Computed values

Ti₃Ru (space group Immm), under biaxial strain of -2% in the (001) plane by DFT-r2SCAN -> d_max from Ti to its first coordination shell 3.315 Å, strain perpendicular to the (001) plane 1.504 %
Ti₅Ga (space group Cmmm), +3% axial strain in the [001] direction by DFT-r2SCAN -> d_max from Ti to its first coordination shell 2.912 Å
Be₄ZrTi (space group Immm), under biaxial strain of +0.5% in the (001) plane by DFT-r2SCAN -> d_max from Ti to its first coordination shell 3.082 Å, strain perpendicular to the (001) plane -0.235 %